Calculated properties

Formula, Space group, Theory, Average volume per atom [Å³ per atom]
YCr6Ge6 (yttrium chromium germanide), P6/mmm, PBEsol, 14
ordered PdSe0.5Te1.5, P21, rVV10, 25